Within HSE06, V_O + 2 F near the a-HfO₂/a-InGaZn₄O₇ interface (1.8 Å into the amorphous InGaZn4O7 from interface 1) (remark: one site in one model; shallow levels aren't counted) is found to have a thermodynamically stable charge state for all Fermi levels in the gap of amorphous InGaZn₄O₇ of 0.00 e.

Within HSE06, In_Al near the a-Al₂O₃/a-InGaZn₄O₇ interface (5.3 Å into the amorphous Al2O3 from interface 1, at a site bonded to 4 O) (remark: one site in one model; shallow levels aren't counted) is found to have a thermodynamically stable charge state for all Fermi levels in the gap of amorphous InGaZn₄O₇ of 0.00 e.